First-principles data

formula & system & functional & remark & log10(k$_{∞}$/cm³ molecule⁻¹ s⁻¹) at 100 °C & log10(k$_{∞}$/cm³ molecule⁻¹ s⁻¹) at 200 °C & log10(k$_{∞}$/cm³ molecule⁻¹ s⁻¹) at 300 °C & log10(k$_{∞}$/cm³ molecule⁻¹ s⁻¹) at 400 °C \\
\hline
the gas-phase protolysis RuCl4 + CH3CH(CH3)OH → Ru(CH3CH(CH3)O)Cl3 + HCl & - & transition-state theory with Eckart tunneling on ωB97M-V//ωB97X-D3(BJ) & this method missed its lab check on rates; a ground state's spin is unsure & -15.7 & -15.5 & -15.4 & -15.2 \\
gas-phase addition MoO2(acac)2 + SiH2Cl2 → MoO(SiH2ClO)(acac)2Cl & acac: acetylacetonate & transition-state theory with Eckart tunneling on r2SCAN-D4//ωB97X-D3(BJ) & not checked against measurements; part of the path wasn't followed, so the barrier may be higher; may be far slower at low pressure & -21.4 & -20.3 & -19.6 & -19.0 \\
the gas-phase oxidative addition Ru(C2H5)Cp(CO) + PH3 → RuH(C2H5)(PH2)Cp(CO) & - & transition-state theory with Eckart tunneling on PBE0-D3(BJ)//ωB97X-D3(BJ) & the same calculation in ωB97M-V missed its lab check on rates; overstated, as the saddle lies below the reactants; may be far slower at low pressure & -13.7 & -13.7 & -13.6 & -13.5 \\
gas-phase ligand exchange Sb(N(CH$_{3}$)$_{2}$)3 + SiH$_{2}$Cl$_{2}$ → Sb(N(CH$_{3}$)$_{2}$)2Cl + SiH$_{2}$ClN(CH$_{3}$)$_{2}$ & - & transition-state theory with Eckart tunneling on PW6B95-D3(BJ)//ωB97X-D3(BJ) & not checked against measurements; part of the path wasn't followed, so the barrier may be higher; a lower saddle may exist; overstated, as the saddle lies below the reactants & -17.3 & -17.1 & -16.9 & -16.8 \\
gas-phase protolysis of the vanadium complex V(N(CH$_{3}$)$_{2}$)4 by HCOOH to give V(N(CH$_{3}$)$_{2}$)3(HCOO) + HN(CH$_{3}$)$_{2}$ & - & transition-state theory with Eckart tunneling on PW6B95-D3(BJ)//ωB97X-D3(BJ) & the same calculation in ωB97M-V missed its lab check on rates; overstated, as the saddle lies below the reactants & -11.9 & -12.6 & -13.0 & -13.3 \\
formation of WOF$_{3}$ and SiCl$_{3}$F from WOF$_{4}$ and SiCl$_{3}$ via gas-phase abstraction & - & transition-state theory with Eckart tunneling on PW6B95-D3(BJ)//ωB97X-D3(BJ) & not checked against measurements; strong spin-orbit coupling is left out & -16.6 & -16.2 & -15.9 & -15.7 \\
the gas-phase reaction HN(CH3)2 + SiCl(OSiH3)3 → HCl + Si(OSiH3)3(N(CH3)2) & second reactant: a molecular model of a chloride; surface modeled: silica & transition-state theory with Eckart tunneling on ωB97M-V//ωB97X-D3(BJ) & not checked against measurements; overstated, as the saddle lies below the reactants & -17.8 & -17.5 & -17.2 & -17.0 \\
reaction of MoCl$_{3}$I with HI to form MoCl$_{2}$I$_{2}$ and HCl in the gas phase & - & transition-state theory with Eckart tunneling on ωB97M-V//ωB97X-D3(BJ) & this method missed its lab check on rates; part of the path wasn't followed, so the barrier may be higher & -20.9 & -19.3 & -18.3 & -17.5 \\
gas-phase reaction Ru(cyclo[CHCHCHCHN])(EtCp) + Si(NH2)4 → Ru(cyclo[CHCHCHCHN])(NHSi(NH2)3) + EtCpH & second reactant: a molecular model of an amino group; surface modeled: silicon nitride; EtCpH: 1-ethylcyclopentadiene & transition-state theory with Eckart tunneling on PBE0-D3(BJ)//ωB97X-D3(BJ) & not checked against measurements; another of the model's groups binds in the highest saddle, which may lie too low & -40.5 & -35.3 & -31.9 & -29.5 \\
the gas-phase protolysis Al(CH3)Cl2 + HCl → AlCl3 + CH4 & - & transition-state theory with Eckart tunneling on CCSD(T)//ωB97X-D3(BJ) & the same calculation in ωB97M-V missed its lab check on rates & -16.6 & -16.0 & -15.5 & -15.1 \\
formation of Ta(SiH$_{3}$NC(CH$_{3}$)$_{3}$)(N(CH$_{3}$)$_{2}$)3(SiH$_{3}$) from Ta((CH$_{3}$)$_{3}$CN)(N(CH$_{3}$)$_{2}$)3 and Si$_{2}$H$_{6}$ in the gas phase & - & transition-state theory with Eckart tunneling on PW6B95-D3(BJ)//ωB97X-D3(BJ) & not checked against measurements; a lower saddle may exist; may be far slower at low pressure & -30.6 & -27.5 & -25.4 & -23.9 \\
the gas-phase protolysis WO(CH3O)2F2 + CH3OH → WO(CH3O)3F + HF & - & transition-state theory with Eckart tunneling on PBE0-D3(BJ)//ωB97X-D3(BJ) & the same calculation in ωB97M-V missed its lab check on rates; overstated, as the saddle lies below the reactants & -14.4 & -14.5 & -14.6 & -14.6 \\